Calculated properties

Within DFT-PBEsol, Ni₃CoTi₂Si₆ (space group Amm2) (+3% uniaxial deformation along [001]) is found to have an atomic volume of 13.7 A^3/atom. ordered Cd₀.₅Hg₀.₅I₂ (space group P-4m2) was studied in PBE+D3(BJ), where its bulk modulus B equals 14 GPa.